First-principles data

- the gas-phase dissociative electron attachment e⁻ + SiH2(NiPr2) → SiH2 + NiPr2⁻: CCSD(T)//ωB97X-D3(BJ) (remark: not checked against measurements) 0 K thermochemical limit for the reaction 2.09 eV
- titanium disilicide (TiSi$_{2}$) (space group Fddd, No. 70), C54 structure, axes b < a < c, in compression along [001], other stresses relaxed: r²SCAN min. phonon freq. (10% compressive strain, small-supercell q-points, excl. Γ acoustic modes, imaginary if < 0) 3.73 THz, min. phonon freq. (14% compressive strain, small-supercell q-points, excl. Γ acoustic modes, imaginary if < 0) 2.05 THz
- AbA-BaB-AcA configuration of a MoS$_{2}$-MoS$_{2}$-WS$_{2}$ heterostack (bottom → top), bottom-up stacking notation, uppercase anions, strained into a commensurate 1×1 cell: rev-vdW-DF2 (remark: not checked against measurements) a 3.166 Å, interlayer binding energy E$_{b}$ per interface 22.62 meV/Å², out-of-plane potential difference (top minus bottom, in vacuum) -25.4 mV, out-of-plane 2D polarization (positive upward) -0.225 pC/m
- alpha-aluminum oxide, rhodium interstitial (Rh$_{\mathrm{i}}$), net magnetization 1 μB (q = +2), 2 μB (q = +1): DD-r²SCAN (remark: such values missed their lab check) classical (Franck-Condon) emission energy for radiative electron capture at charge +2 3.57 eV, vertical optical ionization energy, electron to the conduction band, initial charge state +1 7.00 eV, vertical optical emission energy, defect to valence band, charge +1 before capture 3.15 eV, vertical excitation energy from the VBM to the defect level, initial charge state +2 6.58 eV
- gaseous RuCl2(OH), name: dichloro(hydroxo)ruthenium: binary-encounter-Bethe (BEB) theory on Hartree-Fock orbitals with an ωB97M-V threshold (remark: not checked against measurements; Hartree-Fock's electronic state may differ from DFT's; a ground state's spin is unsure) total cross section for ionization by electron impact at 10 eV 0.0149 Å², total cross section for ionization by electron impact at 12 eV 0.141 Å², total cross section for ionization by electron impact at 15 eV 1.25 Å², total cross section for ionization by electron impact at 20 eV 3.89 Å², total cross section for ionization by electron impact at 30 eV 7.68 Å², total cross section for ionization by electron impact at 50 eV 11.0 Å²
- T-phase (P42/nmc) HfO$_{2}$ (100) film with 8 layers of metal ions and vacuum on both sides, HF adsorbed on both surfaces at 3 per 37 Å² each, indexed to lattice parameters 3.6, 3.6 and 5.2 Å: LDA on r²SCAN+rVV10 geometries (remark: not checked against measurements; it may have no barrier to the lower form; only metastable) surface formation energy (mean of both faces, relative to the crystal and free HF at 0 K) -1.00 J/m2, energy above the monoclinic bulk (space group P21/c), with HF referenced to the free molecule at 0 K -172.4 meV per cation
- am-InGaZnO$_{4}$, Ga atom (bonded to 4 O; 3.61 Å from the defect) at interstitial H (charge -1; as a hydroxyl; nearest metals Ga at 2.5 Å, In at 2.7 Å, In at 2.9 Å, In at 2.9 Å and Zn at 3.0 Å): r²SCAN (remark: such values missed their lab check; a learned potential made the glass; it may ionize in a larger cell; metals trap two of the electrons, and in HSE06 such forms are almost never as stable as charge +1; includes a lasting rearrangement of the glass) ⁷¹Ga quadrupole coupling C_Q (eQV_zz/h) 25.5 MHz, quadrupolar asymmetry parameter η$_{Q}$ 0.80
- Mo(acac)2* + H* → Mo(acac)* + Hacac* on Mo(110), Hacac: acetylacetone (enol), acac: acetylacetonate: optB88-vdW//rev-vdW-DF2 (remark: this method puts whole depositions too far uphill) reaction energy for separately adsorbed reactants and products 1.48 eV
- near-interfacial V_O defect with one S atom added, a-Al$_{2}$O$_{3}$ on a-InGaZnO$_{4}$, 0.2 Å deep in a-InGaZnO$_{4}$, measured from interface 1: r²SCAN (remark: one site in one model; not checked against measurements) energy gain on capture of a free S atom (positive if bound) without change of the charge state +1 2.92 eV, energy gain on capture of a free S atom (positive if bound) without change of the charge state 0 3.32 eV
- Si(100)-(2×1), with one Cl on each dimer atom, after replacing 3.4 Cl per nm² by F, 1.18 nm² cell: r²SCAN+rVV10 q_F from Bader charge analysis, averaged over added F with 1 Si in the first coordination shell -0.87 e, d_F-Si (avg.), added F bound to 1 Si 1.601 Å
- antipolar Pbca-ZrO$_{2}$ with 6.25% of the host cations replaced by titanium, in-plane cell vectors of the polar phase's (001) plane scaled by 0% biaxial strain, own orientation of lowest energy, one special quasi-random Zr$_{30}$Ti$_{2}$O$_{64}$ cell: r²SCAN (remark: not checked against measurements) shortest cell edge in the pseudocubic setting 5.019 Å, intermediate pseudo-cubic cell parameter 5.053 Å, long-axis lattice parameter of the pseudocubic cell 5.288 Å
- gaseous SiMe(NH2)2, name: diamido(methyl)silicon: ωB97M-V//ωB97X-D3(BJ) energy change of the cation on relaxation from the neutral geometry -1.46 eV, E(anion//anion) − E(anion//neutral) -0.63 eV
- substitutional O at the Si site 4.9 Å below the Ni/Si-terminated NiSi(111) surface, lattice constants ordered b < a < c, oxygen displaced from the site upon relaxation: r²SCAN+rVV10 on rescaled rev-vdW-DF2 geometries (remark: the same calculation in rev-vdW-DF2 missed its lab check on pure metals; a whole plane shifted sideways, so it may depend on the slab's size) substitutional formation energy E$_{f}$ (μ_O from gaseous H$_{2}$O minus H$_{2}$, μ_Si from bulk solid Si) 3.06 eV
- Rb + I system (two neutral atoms in free space), CM-frame energies, classical scattering off the repulsive wall of the lowest electronic state found: scalar-relativistic PBE0 (remark: not checked against measurements) transport cross section at 100 eV 5.88 Å², transport cross section at 300 eV 3.51 Å², transport cross section at 1000 eV 1.87 Å², transport cross section at 3000 eV 0.982 Å²
- C54 TiSi2(001) / 7 atomic planes of N-terminated rock-salt TiN(111) / C54 TiSi2(001) junction, stacked bottom to top, 3:7:3 surface unit cells, max. strain 3%, successive twists of 18° and 18° between close-packed directions, a < b < c setting: RPBE (remark: the same calculation in r2SCAN missed its lab check; an idealized interface) W$_{a}$, TiN/overlying TiSi$_{2}$ interface 2.08 J/m2
- gaseous bis(acetylacetonato)tin (Sn(acac)2), C atom (bonded to O and 2 C; one of 4 alike), molecule in vacuo: r²SCAN on r²SCAN+rVV10 geometries C Bader charge (ground state) 0.80 e, atoms-in-molecules (AIM) charge on C with the core vacancy present and its charge counted -0.32 e, spread of the C 1s initial-state shifts across like atoms (highest minus lowest) 0.11 eV